Calculated properties

Al2GaInN4 (space group P3m1, #156), +2% biaxial strain in the (11-20) plane by optB86b-vdW => mh* (harmonic average over directions) 0.693 m_e
Ga3AlP4 (space group P-43m, #215) by GGA-PBE => mh* (harmonic average over directions) 0.236 m_e